DFT results

[HSEsol] V6WO12 (space group R-3, #148), fixed In6WO12 cell: largest atomic spin magnetic moment = 1.715 Bohr magnetons
[DFT (r2SCAN)] Ba2Ge3Si (space group P-6m2, #187): V/N = 27.7 Å^3/atom
[r²SCAN+SOC] WTi5C3N3 (space group P4mm): ΔE_f = -1.29 eV/atom
[DFT-LDA] CsLi2Cl2I (space group P21/m, #11): calculated E_g = 4.44 eV